O-deficient site (V_O) with added N close to the a-ZrO2/a-SiO2 interface, 1.2 Å into the amorphous ZrO2 from interface 1 by HSE06 (remark: one site in one model; the defect moves or rebonds away from this site) -> net spin magnetic moment in charge state +1 0.00 μ_B, nearest-neighbor distance of the N atom, to O, charge state +1 1.464 Å, IAO atomic charge of N for the defect in charge state +1 -0.61 e
a 2-atom Sb cluster on bare GaAs(110), lowest flat-lying form by r2SCAN+rVV10 -> shortest Sb-Sb bond length in the cluster 2.80 Å, nearest-neighbour distance to surface Ga 2.59 Å, total Bader charge of the cluster 0.12 e, m_s of the cluster (Hirshfeld, net) 0.0 μ_B, energy to detach the cluster from the support with its shape held frozen (positive if bound) 2.31 eV
(101)-oriented alpha-cristobalite SiO2 with 4.9 Q3 Si-OH surface sites per nm², band of the rock of CH3 bonded to Si (the highest in wavenumber of 3 such; 3 modes per cell) at the reacting site before the step O-SiMe3* + MoO2Cl2 → O-MoO2Cl* + SiMe3Cl (earlier: SiMe3(NMe2) binds at O-H and loses NMe2 as HNMe2), 1.6 nm² cell by PBEsol (remark: not checked against measurements) -> I_IR per cell (E ⊥ surface) 40 km/mol
4H-SiC (P63mc), C on Si's site next to C on Si's site, 4H polytype, charge +1, spin 1/2, on the quasi-cubic site of Si and the quasi-cubic site of Si, about C1 symmetry, nucleus: Si with 4 C at 1.86 to 1.91 Å, 1.91 Å from the atom with the most spin by DD-PBE0 on HSE06 geometries -> spin density integrated over the atom's Voronoi cell 0.015 electrons
aminated monoclinic HfO2(001), with 3.8 bridging NH2 and 3.8 bridging OH per nm², band of the rock of NH2 bonded to two Hf (3 modes per cell) at the reacting site before the step N-H* + HfCl4 → N-HfCl3* + HCl, 1.1 nm² cell by rev-vdW-DF2 (remark: not checked against measurements) -> I_IR per cell (E ⊥ surface) 1.6 km/mol
interstitial C near the interface of SiO2 on the polar faces of 4H-SiC (model 3), 0.9 Å into the amorphous SiO2 from interface 1, the Si face, (0001), of 4H-SiC against SiO2, bonded to 1 C + 1 H at charge +2, bonded to 1 C + 1 H + 1 Si at charge -2 by HSE06 (remark: one site in one model; the defect moves or rebonds away from this site) -> net spin magnetic moment in charge state -2 0.00 μ_B, nearest-neighbor distance of the C atom, to H, charge state -2 1.075 Å, IAO atomic charge of C for the defect in charge state -2 -0.68 e
GaN(10-10) (clean surface), Cl atom (bonded to Cl) of intact adsorbed Cl2, coverage 1.01 per nm² by HSE06 ΔSCF on r2SCAN+rVV10 geometries (remark: its lab check passed, but had no case like this; at best metastable, as a reacted form is lower; less sure, as electrons probably drifted into a level that the hole pulls down) -> Cl 2p3/2 binding energy (referenced to the vacuum level of the adsorbate-free surface, calibrated to one measured line) 202.52 eV
O-doped 3C-SiC (F-43m) with 3.12% of the Si sites substituted (1.5×10²¹ cm⁻³), periodic array of neutral dopants, at the undoped r2SCAN lattice, site symmetry mm2, no spin-orbit coupling by HSE06 on r2SCAN geometries (remark: not checked against measurements) -> scattering potential of the dopant for conduction electrons (product of cell volume and r.m.s. matrix element, wave vector change 1.44 Å⁻¹, 0.00 eV from the band edge) 26 eV Å³
reaction Ir(hfac)(CO)* → Ir(hfac)* + CO* on Ir(100), hfac: hexafluoroacetylacetonate by harmonic transition-state theory on optB88-vdW//rev-vdW-DF2 (remark: the same calculation in rev-vdW-DF2 missed its lab check on barriers; a bond is so stretched that an adsorbate may be little more than its pieces; the barrier may be far too high, as the path may not begin at the reactant's lowest pose) -> log10 of the forward rate coefficient in s⁻¹ at 200 °C 8.6, log10 of the forward rate coefficient in s⁻¹ at 300 °C 9.3, log10 of the forward rate coefficient in s⁻¹ at 400 °C 9.8
CH3 on Rh(211) precovered with C5HF6O2 (hfac) at 1.7 per nm², 1.78 nm² cell, hfac: hexafluoroacetylacetonate by r2SCAN+rVV10//rev-vdW-DF2 (remark: the same calculation in rev-vdW-DF2 missed its lab check on clean surfaces; the layer has a lower arrangement that the search missed; the search may have missed a lower arrangement of the layer; the slab's lower magnetic state isn't used; the clean surface's cell may differ in width) -> adsorption energy difference from the bare surface (positive if weaker) -0.04 eV
O2_i molecule in a-In-Ga-Zn-O at an In:Ga:Zn atomic ratio of 2:1:3, at a site beside a void where it rests at charge 0 as a triplet O2 molecule, with O bonded to no metal, and O bonded to Zn at 2.39 Å, Fermi level at the conduction band minimum, against O2 gas by DD-PBE0 (remark: a learned potential made the glass; not checked against measurements, and a related check on crystals missed; without dispersion; one site in one model) -> energy required to form the defect in charge state -2 -0.60 eV
the reaction HI* → H* + I* on Mo(110) precovered with 2.3 acac per nm², 1.75 nm² cell, acac: acetylacetonate by harmonic transition-state theory on RPBE//rev-vdW-DF2 (remark: the layer has a lower arrangement that the search missed; the saddle is mainly another motion than the bond's breaking; the reactant is unbound in this method, so this means little) -> log10 of the forward rate coefficient in s⁻¹ at 200 °C 7.2, log10 of the forward rate coefficient in s⁻¹ at 300 °C 8.2, log10 of the forward rate coefficient in s⁻¹ at 400 °C 8.9
Si–Si bond cleavage by water in the Si cluster model Si(SiH3)(OH)2-SiH3 in the aqueous phase, 6 further explicit waters, in pure water, associative path by ωB97M-V/SMD//B3LYP-D4 (remark: this method missed its lab check) -> activation free energy at 25 °C (largest rise from the reactants or any earlier minimum) 83.0 kJ mol⁻¹, lg(k/s⁻¹) per bond from Eyring theory in pure H2O at 25 °C -1.7
the aqueous oxidation of the Si-Si bond of SiHF-Si on an edge of a ten-atom cage cut from silicon and capped with H, as on a (100) face (a cluster model of silicon) by H2O2 with NH3, 3 further explicit waters, etchant at 1 mol/L, its parts already together, multistep oxidation by ωB97M-V/SMD//B3LYP-D4 (remark: this method missed its lab check) -> electronic energy ΔE of the prereaction complex referenced to the free reactants -37.2 kJ mol⁻¹, relative electronic energy of TS1 (Si–O formation and H transfer, separated reactants set to zero) -35.4 kJ mol⁻¹, electronic energy of the intermediate adduct with respect to the isolated reactants -78.3 kJ mol⁻¹, ΔE_TS2 vs. isolated reactants, Si-O formation + Si-Si scission + O-O scission + H transfer -39.1 kJ mol⁻¹, relative electronic energy of the product complex (separated reactants set to zero) -576.4 kJ mol⁻¹
exchange reaction WHBr4(g) + BH3(g) → WH2Br3(g) + BH2Br(g) by CCSD(T)//ωB97X-D3(BJ) (remark: not checked against measurements; strong spin-orbit coupling is left out) -> ΔH_r(T = 298 K) -9.9 kJ mol⁻¹
amorphous InGaZnO4 with a surface OH density of 6.9 nm⁻², band of the O-H stretch of weakly hydrogen-bonded OH bonded to two Zn (one mode per cell) at the reacting site before the step O-SiH3* + H2O → O-SiH2(OH)* + H2 (earlier: SiH3(NiPr2) binds at O-H and loses NiPr2 as HNiPr2), 1.2 nm² cell by PBEsol (remark: such values missed their lab check in r2SCAN+rVV10; one small patch, and a learned potential made the glass) -> harmonic frequency 3486 cm-1
the reaction Ru(EtCp)2* → Ru(cyclo[C(CHCH3)CHCHCHCH])(EtCp)* + H* on Ru(0001) precovered with 7.5 CO per nm², 1.59 nm² cell by harmonic transition-state theory on RPBE//rev-vdW-DF2 (remark: any barrier to entering the layer is left out; may be too fast, as any rise to the separated fragments isn't counted) -> decadic logarithm of the reactive sticking coefficient at 300 °C in the absence of blocking by the layer -26.1
the aqueous equilibrium [Ta(C6H5O7)(OH)3]⁻ ⇌ [TaO(C6H5O7)(OH)2]²⁻ + H⁺, ligand, in any protonation state: citrate by ωB97M-V/SMD//B3LYP-D4 with no outer waters and a literature proton hydration energy (remark: this method missed its lab check; the method's mean absolute error on like measurements is 4.1 log units) -> pKa value at 25 °C 5.3, standard reaction Gibbs energy at 25 °C 30.0 kJ mol⁻¹
bare Al(111), ordered monolayer of the thiol C7H8S (R-SH → RS* + ½ H2, R = benzyl), 4.15 molecules per nm², 2 per cell by r2SCAN+rVV10 on rev-vdW-DF2 geometries (remark: not checked against measurements) -> work function of the bare surface 4.15 eV
monoclinic zirconia (P21/c), C(O)-Cl(O) associate, charge 0, spin 1/2, on the O site with 4 Zr at a mean 2.21 Å and the O site with 3 Zr at a mean 2.09 Å, about C1 symmetry, nucleus: Zr with 6 O at 2.09 to 2.23 Å, 1 C at 2.27 Å and 1 Cl at 3.24 Å, 2.27 Å from the atom with the most spin by DD-PBE0 on HSE06 geometries (remark: this charge is never the stable one; the isotropic part is numerically unsure by about 3 MHz; the isotropic part lacks core polarization) -> isotropic hyperfine parameter a for zirconium-91 7.56 MHz
MoP (molybdenum phosphide) (P-6m2), Ca diffusing by the vacancy mechanism, on Mo's site, paired with a vacancy of Mo by optB86b-vdW on r2SCAN geometries (remark: the same calculation in r2SCAN missed its lab check; a structure wasn't relaxed in its final electronic state) -> diffusion activation energy at constant vacancy concentration 3.69 eV
a free-standing (001) film of 6 cation layers cut from polar orthorhombic (Pca21) Hf0.5Zr0.5O2, polar axis c, Hf and Zr in alternate planes, 1×2 cell, with 2 × (OH⁻ added on the positive face and H⁺ added on the negative face), doped with 1 Mg for Hf and 1 O vacancy per 53 Å² cell, dopants in the middle layers by r2SCAN+rVV10 (remark: not checked against measurements; the doped film is only metastable; sensitive to the arrangement of H; the k-mesh can miss a band edge) -> surface ionization energy at the positive end of the polarization 6.48 eV, ionisation energy I of the surface with negative bound charge 5.89 eV, EA (positive polar face) 2.61 eV, EA of the negatively polarized surface 2.02 eV, calculated E_gap (counting any surface states) 3.9 eV
the transition state of the gas-phase ligand exchange TaH2I3 + AlH3 → TaH3I2 + AlH2I, singlet path by ωB97X-D3(BJ) -> Ta-I distance (breaking bond) 2.68 Å, Ta-I Mayer bond order (breaking bond) 1.03, Al-H distance (breaking bond) 1.72 Å, Al-H Mayer bond order (breaking bond) 0.39, r_Ta–H (forming bond) 1.87 Å, Mayer bond order (MBO) of the Ta–H bond being formed 0.51
fluorinated anatase TiO2(101), with 5.2 terminal F and 5.2 bridging F per nm², surface F atom (bonded to Mo of the adsorbate; 0.4 Å above the adsorbate-free surface's top heavy atom) beside reacted MoO2Cl2 (turned into Cl2FMoO2 (with F from the slab, on F and Ti)), coverage 0.86 per nm² by r2SCAN+rVV10 (remark: other products may be lower) -> F–Mo bond length to the adsorbate 1.86 Å